DFT results

Formula  Space group  Case  Theory  Remark  Result
La3NZn(11-20) surface  R-3c  10.6 Å thick  SevenNet-l3i5 (machine-learned potential)  -  E_surf 0.39 J/m^2
Co2AgCu  I4/mmm  -  EAM (force field)  doubtful: it relaxed to a cell whose proportions differ from the given one's by over 8%; without LO-TO splitting  highest-frequency Γ mode without LO–TO splitting 252 cm⁻¹